Simulation summary

compound; space group; method; result
Ti29N35; #2; OFR2; net spin moment 0.0 μ_B/atom
sodium digermanate; #46; DFT-r2SCAN; cell volume per atom 11 A^3/atom
Pt2Co; #12; DFT-r2SCAN; "modulus of rigidity (G) 85 GPa; elastic modulus (E) 227 GPa"
ScSF; #131; DFT-r2SCAN; net spin moment 0.0 μ_B/atom